DFT (r2SCAN) predicts that Ta2WMoS8 (space group Cm) (+2.4% biaxial strain in the (001) plane) has a density of states within about 0.4 eV of the Fermi level of 0.369 states/eV per atom.
DFT-PBE gives Fe8Co7Ni (space group P4/mmm) (at a pressure of 9 GPa) a largest spin moment on one atom of 2.762 μB.
Stillinger-Weber (force field) gives 18R-zinc(II) sulfide (uniaxial strain ∥ [0001]: +0.5%) an energy relative to the unstrained cell of 0.095 meV/atom and a uniaxial stress, positive in tension of 0.312 GPa.
PBE+D3(BJ) gives cubic Li3Bi (space group Fm-3m) (-1.2% biaxial strain in the (001) plane) a lowest optical phonon at the zone centre (negative if imaginary) of 183.4 cm⁻¹.
DFT-PBEsol predicts that La3Si7 (space group Cmmm) has a density of states within about 0.2 eV of the Fermi level of 0.508 states/eV per atom.
rev-vdW-DF2 gives SnWTe4 (space group P-6m2) a density of 8.005 g/cm³, a mean distance to the nearest neighbour of 2.918 Å, a lattice constant a of 3.612 Å, a lattice constant c of 14.93 Å and a mean distance from the W site to its 6 nearest neighbours of 2.750 Å.
MACE-MPA-0 (machine-learned potential) predicts that SnZn3Zr4O12 (space group Im-3) has a bulk modulus of 172 GPa.
DFT (r2SCAN) gives SnSi4C5 (space group P3m1) (remark: doubtful: it includes the strain energy of another functional's geometry) an energy of formation of 0.0 eV/atom.
DFT-PBEsol gives ReSTe (space group P63mc) a density of states within about 0.2 eV of the Fermi level of 0.769 states/eV per atom.
PBE0@PBE predicts that zirconium(IV) chloride (space group P2/c) has a theoretical band gap of 5.9 eV.
SCAN predicts that Ru3Co (space group Imm2) has a net moment of 0.3 μB/atom.
PET-OMat-S (machine-learned potential) gives TiVO4 (space group Cmmm) (-1.2% biaxial strain in the (100) plane) a volume of 10 Å³/atom.
optB88-vdW predicts that Sr2HfPbO6 (space group Fm-3m) has a theoretical smallest direct gap of 2.534 eV.
HSEsol gives InGa2As3 (space group Imm2) ((010) in-plane biaxial strain of +0.5%) a theoretical smallest direct gap of 0.784 eV.
LDA (VWN) gives SnSi3CGe3 (space group Pmm2) a density of states within about 0.2 eV of the Fermi level of 0.129 states/eV per atom.
HSE06@PBE predicts that Cs2Se5 (space group P212121) has a theoretical band gap of 1.9 eV.